{"formula": "bare C54-TiSi2(001) versus amorphous SiO2 with 4.1 OH per nm²", "case": "initial uptake of dichlorobis(cyclopentadienyl)hafnium with no inhibitor, precursor at 10 Pa", "xc": "transition-state theory on r2SCAN+rVV10 (no better than guessing on published processes)", "remark": "this method missed its lab check on sticking probabilities; first steps on ideal surfaces, not a film's selectivity; one patch of a glass that a learned potential made; the reference surface relaxed to a lower form; the slab has a lower form; this approach missed its lab check on selectivity; uptake on SiO2 may be too low; uptake on TiSi2(001) may be too high", "log10 of the uptake rate on TiSi2(001) over that on SiO2 (250 °C)": 3.0, "log10 of the uptake rate on TiSi2(001) over that on SiO2 (350 °C)": 3.6}